DFT results

r2SCAN meta-GGA gives VMn₂Ir intermetallic in Fm3̄m, #225 a per-atom electron population of the occupied V(3d) states of 3.9, an occupied V 3d band centre relative to EF of -1.53 eV, a per-atom electron population of the occupied Mn(3d) states of 5.7, an occupied Mn 3d band centre relative to EF of -2.31 eV, a per-atom electron population of the occupied Ir(5d) states of 8.1 and an occupied Ir 5d band centre relative to EF of -2.91 eV.
r2SCAN meta-GGA predicts that Ta₂Mn₃Co intermetallic in R3̄m, #166 has a mean atomic volume of 13.7 Å3/atom.
r2SCAN meta-GGA predicts that Ag₈Se₆Si argyrodite in Pmn2₁, #31 has an electric field gradient Vzz at Si of 0.71 ×10²¹ V/m² and an electric field gradient asymmetry η at the silicon nucleus of 0.50.
r2SCAN meta-GGA predicts that Pt₂MnIn intermetallic in I4/mmm, #139 has an Im ε_inter at ħω = 0.5 eV of 17, an Im ε_inter at ħω = 0.75 eV of 21, an Im ε_inter at ħω = 1 eV of 22, an Im ε_inter at ħω = 1.25 eV of 19, an Im ε_inter at ħω = 1.5 eV of 18 and an Im ε_inter at ħω = 2 eV of 16.
r2SCAN meta-GGA gives the potassium gadolinium oxide KGdO₂ in R3̄m, #166 a total magnetic moment per atom of 0.00 μB/atom.
r2SCAN meta-GGA predicts that CsLiFeS2 in Cmme has an effective mass of electrons of 4.70 m₀.
r2SCAN meta-GGA predicts that Sc2FePdC in P4/mmm has a per-atom electron population of the occupied C(2p) states of 3.6 and an occupied C 2p band centre relative to EF of -3.42 eV.
r2SCAN meta-GGA predicts that V₄Cr₃Ni intermetallic in Pmmm, #47 has a free-carrier plasma energy without interband screening of 4.42 eV, a minimum Drude plasma frequency over polarization directions of 4.02 eV, a lowest plasmon energy of 10.53 eV, a solar absorptance of an opaque sample of 42 %, a visible light transmittance of a 10 nm film of 16 % and an energy width ΔE of the hyperbolic window of 0.00 eV.
r2SCAN meta-GGA predicts that ScTiAl₄ intermetallic in F4̄3m, #216 has a μ_0M_s of 0.10 T and a spin polarization P at the Fermi energy of -33 %.
r2SCAN meta-GGA predicts that Ir₂Cu₂Zn₅ intermetallic in P1̄, #2 has a 450 nm reflectance of 53 %, a 550 nm reflectance of 58 %, a 633 nm reflectance of 57 % and a 650 nm reflectance of 57 %.
r2SCAN meta-GGA gives La₂Mg₂Co intermetallic in P4/mmm, #123 a volume-normalized absorption cross section of a small nanosphere in water (400–700 nm) of 24 μm²/μm³ and a volume-normalized absorption cross section of a small nanosphere in water (700–1350 nm) of 5.4 μm²/μm³.
r2SCAN meta-GGA predicts that F₃HPb in P2₁/m, #11 has an effective mass of electrons of 1.10 m₀.
r2SCAN meta-GGA predicts that Y₃Pd₄In₄ intermetallic in Immm, #71 has a reflectance trough wavelength of 560 nm and a minimum reflectance of the dip of 49 %.
r2SCAN+rVV10 gives KZnPuS3 in Cmcm a calculated band-gap energy of 0.54 eV.
r2SCAN meta-GGA predicts that RuCu2Zn5 in I4/mmm has a calculated band-gap energy of 0.00 eV.
r2SCAN meta-GGA predicts that LaIrAuSn₂ intermetallic in P4/nmm, #129 has a 450 nm reflectance of 42 %, a 550 nm reflectance of 47 %, a 633 nm reflectance of 49 % and a 650 nm reflectance of 50 %.